Simulation summary

hybrid DFT (HSE06) predicts that an As vacancy with added NH near the interface of Al2O3 on cation-terminated In0.5Ga0.5As(001) (2.0 Å into the In0.5Ga0.5As from interface 1, its upper cation-terminated (001) face against Al2O3) (remark: one site in one model; one charge is only metastable; this method missed its lab check) has a thermodynamic charge-state transition energy (+1/0) from the valence band top of In0.5Ga0.5As of 1.28 eV, a thermodynamic charge-state transition energy (+1/-1) from the valence band top of In0.5Ga0.5As of 1.04 eV and a thermodynamic charge-state transition energy (0/-1) from the valence band top of In0.5Ga0.5As of 0.80 eV.